Task: estimate the PET-MAD-S 1.6 (machine-learned potential) result for Si2 Ti1 Zr1 [Pmn21, no. 31].
Answer: lowest q = 0 optical phonon frequency ν_opt (minus sign if imaginary) 153.5 cm-1

Task: estimate the PET-OMat-S+D3(BJ) (machine-learned potential) result for NbAsP [C2/m].
Answer: lowest q = 0 optical phonon frequency ν_opt (minus sign if imaginary) 144.9 cm-1

Task: estimate the SevenNet-0 (machine-learned potential) result for Ga5 P4 Sb1 [I-4m2, no. 119].
Answer: lowest q = 0 optical phonon frequency ν_opt (minus sign if imaginary) 48.10 cm-1

Task: estimate the PET-OMat-S (machine-learned potential) result for C1 Ta1 Ti1 [R3m, no. 160].
Answer: lowest q = 0 optical phonon frequency ν_opt (minus sign if imaginary) 202.2 cm-1